{"formula": "Si3N4 on the polar planes of GaN", "case": "Ga atom (bonded to 4 N at 1.94 to 1.95 Å; 5.9 Å into the GaN from the interface at the Ga face (0001) of GaN) in a stack", "xc": "HSE06 ΔSCF", "remark": "atoms' shifts narrowly missed their lab check; one small model of the interface", "core-level Ga 2p binding-energy shift (relative to the mean line inside the GaN) [eV]": -0.01}
{"formula": "a shorted capacitor of wurtzite AlN (0001) between O-ended IrO2(100) electrodes", "case": "8 cation planes thick, rutile IrO2 strained to fit the film, single domain", "xc": "LDA on r²SCAN+rVV10 geometries", "remark": "not checked against measurements; an electrode reconstructed; an interface reacted", "out-of-plane electric field in the film (negative if it opposes the polarization) [MV/cm]": -1.4}
{"formula": "W native oxide (a-WO3 model, OH coverage 4.1 nm⁻²) versus a-SiO2 (OH coverage 4.1 nm⁻²)", "case": "initial uptake of tricarbonyl(trimethylenemethane)ruthenium after the inhibitor (dimethylamino)trimethylsilane (100 Pa; a full layer wherever it stays), precursor supplied at 10 Pa", "xc": "transition-state theory on r²SCAN+rVV10 (no better than guessing on published processes)", "remark": "this method missed its lab check on sticking probabilities; first steps on ideal surfaces, not a film's selectivity; one patch of a glass that a learned potential made; the limits are for a further step that takes 1 s or no time; the reference surface relaxed to a lower form; the slab has a lower form; this approach missed its lab check on selectivity; uptake on SiO2 is rough; uptake on oxidised W is rough", "lower limit of log10 of the uptake rate on oxidised W over that on SiO2 (150 °C)": -11.2, "lower limit of log10 of the uptake rate on oxidised W over that on SiO2 (250 °C)": -11.4, "upper limit of log10 of the uptake rate on oxidised W over that on SiO2 (150 °C)": 4.1, "upper limit of log10 of the uptake rate on oxidised W over that on SiO2 (250 °C)": 5.5}
{"formula": "gaseous Mo(vinyl)F5", "case": "name: pentafluoro(vinyl)molybdenum", "xc": "binary-encounter-Bethe (BEB) theory on Hartree-Fock orbitals with an ωB97M-V threshold", "remark": "not checked against measurements; Hartree-Fock's electronic state may differ from DFT's", "total electron-impact ionization cross section at 12 eV [Å²]": 0.0875, "total electron-impact ionization cross section at 15 eV [Å²]": 0.483, "total electron-impact ionization cross section at 20 eV [Å²]": 1.65, "total electron-impact ionization cross section at 30 eV [Å²]": 5.36, "total electron-impact ionization cross section at 50 eV [Å²]": 9.46, "total electron-impact ionization cross section at 70 eV [Å²]": 11.2}
{"formula": "H-terminated Si(100)-(2×1), one H per dimer atom", "case": "etch step (*Ge)(*Si)(*SiH)SiF + HF(g) + H2O(g) → (*Ge)(*SiH)SiF2 + *SiH + H2O(g) (HF breaking the Si-Si back bond, with H2O as the proton's relay; Ge in place of one of the site's Si neighbours), surface area of 1.18 nm² per cell", "xc": "r²SCAN+rVV10", "remark": "the saddle covers only a later part of the step", "zero-point correction to the activation barrier (from the adsorbed state) [eV]": -0.07, "zero-point correction to the transition-state energy (relative to the separated reactants) [eV]": 0.10}
{"formula": "amorphous Al2O3 with 7.2 OH/nm²", "case": "reaction O-H* + MoO2Cl2 → O-MoO2Cl* + HCl at a full inhibitor layer of tris(dimethylamino)(methyl)silane (bound by SiMe(NMe2)3 + H* → SiC5H15N2* + C2H7N; 1.8 per nm²), cell footprint 1.11 nm², gas pressure set to 10 Pa", "xc": "transition-state theory on optB88-vdW//r²SCAN+rVV10", "remark": "not checked against measurements; one patch of a glass that a learned potential made; other bonds change too; the slab has a lower form; with estimated vibrations", "Arrhenius activation energy of the reaction from the adsorbed state (400 °C) [eV]": 1.17, "log10 of the rate constant of the reaction from the adsorbed state in s⁻¹ (400 °C)": 4.5, "log10 of the reverse rate constant in s⁻¹ (400 °C)": 9.7, "log10 of the reaction probability per collision (400 °C)": -4.3}
{"formula": "LuNi2 Laves phase", "sg": "No. 227", "case": "crystal structure from r2SCAN", "xc": "r²SCAN+SOC", "product ρλ of resistivity and mean free path (constant mean free path) [×10⁻¹⁶ Ω m²]": 15.6}
{"formula": "bond cleavage in gaseous CoH2⁻ yielding CoH⁻ and a neutral H atom", "xc": "ωB97M-V//ωB97X-D3(BJ)", "remark": "not checked against measurements; a ground state's spin is unsure", "dissociation energy at 0 K [eV]": 3.31}